{"formula": "tetragonal LiCd2AlS4", "sg": "No. 121", "xc": "DFT (PBEsol)", "formation energy from the elements [eV atom⁻¹]": -0.97}
{"formula": "orthorhombic MoRh2", "sg": "No. 63", "xc": "r2SCAN meta-GGA", "formation energy from the elements [eV atom⁻¹]": -0.23}
{"formula": "LaAuTe2", "sg": "C2/m", "xc": "DFT (PBEsol)", "formation energy from the elements [eV atom⁻¹]": -0.87}
{"formula": "tetragonal ordered CdS0.6Te0.4", "sg": "No. 119", "xc": "DFT (PBEsol)", "formation energy from the elements [eV atom⁻¹]": -0.51}